Calculated properties

cubic DyPaO₄ (No. 227) / r2SCAN (remark: 4f moments left out) / net spin moment: 0.00 μ_B/atom